crystal, space group, experiment, functional, result
La3BiO7, Cmcm, -, r2SCAN+rVV10, density ρ 7.03 g cm⁻³; formation energy ΔEcp relative to the most competing phases -65 meV atom⁻¹; cohesive energy (E_coh) 6.18 eV/atom
tetragonal Sc5Mg4, "I4/mmm, tetragonal", -, DFT (PBEsol), density ρ 2.58 g cm⁻³; formation energy ΔEcp relative to the most competing phases 45 meV atom⁻¹; D(EF) 1.25 per eV per atom
BaCd, Cmcm, -, r2SCAN+rVV10, density ρ 5.31 g cm⁻³; formation energy ΔEcp relative to the most competing phases 36 meV atom⁻¹; cohesive energy (E_coh) 2.08 eV/atom; D(EF) 0.82 per eV per atom
rhombohedral antimony(III) selenide, -, "Sb2Se3 (orthorhombic, Pnma): density = 5.81 g/cm³", r2SCAN+D4, density ρ 5.83 g cm⁻³; formation energy ΔEcp relative to the most competing phases 19 meV atom⁻¹